DFT results

We ran optB88-vdW on rev-vdW-DF2 geometries on an ordered monolayer of the phosphonic acid C10H6F17O3P (R-PO(OH)2 → RPO3H* + ½ H2, R = 1H,1H,2H,2H-perfluorodecyl) on pristine (110) facet of W (packing density 3.54 molecules/nm², 1 per supercell) (remark: not checked against measurements) and found that its energy change per molecule on reaction of the gas with the uncoated surface (negative if energy is released) is -3.83 eV.
We ran r2SCAN+rVV10 on the etch step (*Si)3SiH + H2O(g) → (*Si)3Si(OH) + H2(g) (H2O replacing H) on Si(111) capped by a monolayer of H, one on each topmost Si (simulation cell with a 1.15 nm² cross-section parallel to the surface) and found that its d(Si–O) of the new bond in the product is 1.66 Å.
When the point defect I(i) in tetragonal CuAl2 (I4/mcm, No. 140) (other low-energy position, I in place of a host Al pushed off-site, I neighbors Cu ×4 and Al ×12, I offset 0.18 Å from the nearest regular Al lattice site) is calculated with PBEsol on rescaled r2SCAN geometries (remark: not checked against measurements; the small cell strains the interstitial, raising its energy), the relative energy (above r2SCAN's most stable site, which has I next to 8 Al and 4 Cu, host Al displaced off the lattice sites; without zero-point energy) is -0.11 eV.
When the point defect N(i) in AlN (charge +1, spin 1, about Cs symmetry, nucleus: Al with 4 N at 1.84 to 1.89 Å, 1.89 Å from the atom with the most spin, mean of 2 alike) is calculated with HSE06 (remark: the isotropic part lacks core polarization), the isotropic hyperfine parameter a for ²⁷Al is 21.4 MHz and the b(²⁷Al) = (A∥ − A_iso)/2 is 4.43 MHz.